DFT results

monoclinic CrFe2Nb2Ru (space group C2/m); PBEsol; mean distance from Fe to its 12 nearest neighbours 2.626 Å; mean distance from Ru to its 12 nearest neighbours 2.630 Å
Mn2Fe2Pt4Ni5 (space group Cm); r²SCAN; mean distance from Fe to its 12 nearest neighbours 2.628 Å; mean distance from Mn to its 12 nearest neighbours 2.644 Å
orthorhombic FeMn2Ni4Pt (space group Cmmm); r²SCAN; mean distance from Fe to its 12 nearest neighbours 2.574 Å
orthorhombic CoFe2Ni5 (space group Cmmm); r²SCAN; mean distance from Fe to its 12 nearest neighbours 2.486 Å
Fe3CoNi12 (space group Amm2); r²SCAN; mean distance from Fe to its 12 nearest neighbours 2.483 Å
orthorhombic Co8Fe5Ir (space group Amm2); r²SCAN; mean distance from Fe to its 12 nearest neighbours 2.572 Å
orthorhombic FeRuZn6 (space group Cmcm); PBEsol (remark: not the ground state); mean distance from Fe to its 12 nearest neighbours 2.642 Å
MnCoFe2Pt4Pd2Ni2 (space group Pm); PBEsol; mean distance from Fe to its 12 nearest neighbours 2.625 Å; mean distance from Pt to its 12 nearest neighbours 2.671 Å
Ir3Fe3Ni (space group Cmcm); PBEsol (remark: not the ground state); mean distance from Fe to its 12 nearest neighbours 2.567 Å